Simulation summary

r²SCAN gives a Zn atom (with a share of the trapped electrons; neighbours O at 1.96, 2.00 and 2.18 Å; nearest metal Zn at 2.55 Å; 4.4 Å from the defect) at an O vacancy holding one H (charge -1; as H on metal; the missing O was bonded to 1 In, 2 Ga and 1 Zn; nearest metals Ga at 1.8 Å, Ga at 2.1 Å, In at 2.3 Å, Zn at 2.4 Å and In at 3.7 Å) in InGaZnO4 with an amorphous structure (remark: a learned potential made the glass; metals trap two of the electrons, and in HSE06 such forms are almost never as stable as charge +1) an increase in s-electron count within the atomic sphere relative to the same atom without the defect of 0.05.